First-principles data

When the reaction Ru(Me-amd)2(CO)2* → Ru(Me-amd)2(CO)* + CO* on Ru(0001) precovered with 5.0 H per nm² (1.59 nm² cell, Me-amd: N,N'-dimethylacetamidinate) is calculated with harmonic transition-state theory on r2SCAN+rVV10//rev-vdW-DF2 (remark: the same calculation in rev-vdW-DF2 missed its lab check on clean surfaces' barriers; the search may have missed a lower arrangement of the layer; may be too fast, as any rise to the separated fragments isn't counted), the log10 of the forward rate constant in s⁻¹ (200 °C) is 4.9, the log10 of the forward rate constant in s⁻¹ (300 °C) is 6.2, the log10 of the forward rate constant in s⁻¹ (400 °C) is 7.1 and the log10 of the reaction probability per collision from the gas (300 °C, if the layer doesn't block it) is 0.0.